Calculated properties

monoclinic ordered Ba$_{0.5}$Ca$_{0.5}$N$_{2}$ (No. 5) | hybrid DFT (HSE06) | V/N: 15.6 Å3/atom
rhombohedral Sc$_{2}$ZnO$_{4}$ (No. 160) | TM | E$_{form}$: -2.89 eV per atom